Computed values

At the RPBE level, the (0001) facet of KRh<sub>3</sub>O<sub>6</sub> (space group P6<sub>3</sub>/m, hexagonal) shows an O adsorption energy (RPBE) of 3.27 eV.

According to RPBE, the (110) facet of MnPdHg (space group I4mm, tetragonal) (slab: large) has an O adsorption energy (RPBE) of 0.90 eV.